Calculated properties

Crystal; Symmetry; System; experimental value; Functional; Remark; Result
Ba2LaCu5S6; C2/m; at 300 K; -; r2SCAN; -; "lattice thermal conductivity within one 100 nm grain (a) 0.70 W/(m K); lattice thermal conductivity within one 100 nm grain (b) 1.3 W/(m K); lattice thermal conductivity within one 100 nm grain (c) 0.77 W/(m K)"
alpha-Y₂Si₂O₇; -; -; Y2Si2O7 (phase not stated): refractive index 1.744 (at 589 nm, greatest principal value); HSE06; -; "electronic permittivity 3.17; refractive index 1.78; birefringence 0.032; reflectance below the gap 0.079; electronic polarisability 13.2 Å³ per formula unit"
CaO₂; #139; -; -; r2SCAN; has imaginary modes; "most imaginary phonon frequency -134 cm-1; highest phonon frequency 922 cm-1"
Ca2ZrIr3; P63/mmc; -; -; r2SCAN; -; "plasma energy 3.8 eV; root mean square Fermi speed 0.35 ×10⁶ m/s; states of both spins at Fermi level 0.88 per eV per atom; electron phonon coupling lambda 1.98; transport electron phonon coupling 1.60; phonon energy below which half of the transport coupling lies 7.1 meV"
NdNi₂In; #51; -; -; r2SCAN; -; "plasma energy 3.7 eV; root mean square Fermi speed 0.45 ×10⁶ m/s; states of both spins at Fermi level 0.50 per eV per atom; electron phonon coupling lambda 0.30; transport electron phonon coupling 0.29; phonon energy below which half of the transport coupling lies 13 meV"
BaAl₂Si₂O₈; #164; -; -; r2SCAN; "has imaginary modes; without LO-TO splitting"; highest zone-center phonon 1169 cm-1
K₂Li₁₄Zr₃O₁₄; #71; at 300 kelvin; -; r2SCAN; -; "frequency below which heat is carried (50%) 56 cm-1; frequency below which heat is carried (90%) 251 cm-1"
Mg₂V₃O₈; #12; -; -; r2SCAN+U; -; "rms displacement at 298 K (O, a) 0.077 Å; rms displacement at 298 K (O, b) 0.078 Å; rms displacement at 298 K (O, c) 0.076 Å"